## MgAl2Se2S2 in C2
GW (G₀W₀@HSE06) results
computed band gap: 4.48 eV

## NbIn in I4/mmm, Tl substituting for In, 1 in 12
HSE06 results
remark: doubtful: the cells may differ in a second way, such as a distortion that only some of them made, so their differences needn't come from the stated change
N(E) within ~0.4 eV of EF: 0.443 states/eV per atom

## Cs₂RbAsF₆(1 1 0) surface in #225, t_film = 10.0 Å
r²SCAN-L results
ionization potential: 5.04 eV

## HfTiIrAl8 in I4/mmm
LDA results
N(E) within ~0.4 eV of EF: 0.432 states/eV per atom